Simulation summary

| Crystal | Symmetry | Case | Theory | Remark | E_surf [J/m^2] |
|---|---|---|---|---|---|
| ZrPtGa₂(001) | Pnma | t_film = 19.7 Å | HSE06 hybrid DFT | doubtful: it includes the strain energy of another functional's geometry | 2.0 |